Computed values

Q: What does PBEsol give for GaAl2PAs2 (I-4m2)?
A: The energy of formation is -0.43 eV per atom.

Q: What does PET-OMAD-S (machine-learned potential) give for C2Si3 (Cm)?
A: The energy of formation is 0.44 eV per atom.

Q: What does HSE06 give for Hg2MgSSe2 (Immm, No. 71)?
A: The energy of formation is -0.49 eV per atom.

Q: What does HSE06 give for YPdAu4 (F-43m)?
A: The energy of formation is -0.53 eV per atom.

Task: estimate the r2SCAN result for Mo3Rh (Fm-3m).
Answer: energy of formation 0.22 eV per atom

Q: What does PET-OMat-S (machine-learned potential) give for Sr2Ru4GaGeAs2 (Amm2)?
A: The energy of formation is -0.53 eV per atom.

Q: What does r2SCAN give for Ag5In (P-6m2)?
A: The energy of formation is 0.03 eV per atom.

Task: estimate the PBEsol result for ZrAgRb2OF5 (I4mm, No. 107).
Answer: energy of formation -2.75 eV per atom

Task: estimate the LDA result for Ru2Mo2VTi3N4 (C2, No. 5) (remark: doubtful: it includes the strain energy of another functional's geometry).
Answer: energy of formation -0.93 eV per atom

Task: estimate the rVV10 result for Pt2ZrHfS8 (C2/m, No. 12).
Answer: energy of formation -1.08 eV per atom

Q: What does HSE06 give for Hf4Mg2CN (P-3m1, No. 164)?
A: The energy of formation is -0.72 eV per atom.

Task: estimate the PBEsol result for Ra2YBiO6 (C2/m).
Answer: energy of formation -2.46 eV per atom

Q: What does LDA give for CaSr2Te3 (P-3m1, No. 164)?
A: The energy of formation is -1.74 eV per atom.

Task: estimate the PBEsol result for Zr4Ti (I4/m, No. 87).
Answer: energy of formation 0.06 eV per atom

Task: estimate the HSE06 result for LuCsO2 (P63/mmc, No. 194).
Answer: energy of formation -2.67 eV per atom

Task: estimate the vdW-DF-cx result for TiO2(B) (C2/m, No. 12).
Answer: energy of formation -3.39 eV per atom
Experiment gives TiO2 (phase not stated) a formation enthalpy of -944.7 kJ/mol (298 K).

Task: estimate the r2SCAN-L result for Zn4PtIr2 (Cmmm, No. 65) (remark: doubtful: it includes the strain energy of another functional's geometry).
Answer: energy of formation -0.31 eV per atom

Q: What does HSE06 give for AlRbPH (P63mc, No. 186)?
A: The energy of formation is -0.54 eV per atom.

Task: estimate the vdW-DF-C09 result for NbRuIrCo (Pmmm).
Answer: energy of formation -0.35 eV per atom

Q: What does BLYP give for Ni6Ru3WMo2 (C2/m, No. 12) (remark: doubtful: it includes the strain energy of another functional's geometry)?
A: The energy of formation is 0.01 eV per atom.

Q: What does AM05 give for TaPd2P2 (P-3m1)?
A: The energy of formation is -0.52 eV per atom.

Task: estimate the LDA result for Sr2CN2I2 (C2/m, No. 12) (remark: doubtful: it includes the strain energy of another functional's geometry).
Answer: energy of formation -1.48 eV per atom

Task: estimate the AM05 result for W3Ta2Ti (Amm2, No. 38) (remark: doubtful: it includes the strain energy of another functional's geometry).
Answer: energy of formation -0.04 eV per atom

Q: What does PET-OMat-S+D3(BJ) (machine-learned potential) give for CsLiHgSe2 (I-4m2)?
A: The energy of formation is -0.93 eV per atom.